Simulation summary

## Hf on Mo's site beside an adatom of H in free-standing monolayer 2H-MoTe2
dielectric-dependent range-separated hybrid r2SCAN results
remark: a charge is only barely stable
favoured charge state q for E$_{F}$ in the middle of the gap: -1 e
q$_{max}$ (stable charge states): 1 e
lowest thermodynamically stable charge state: -1 e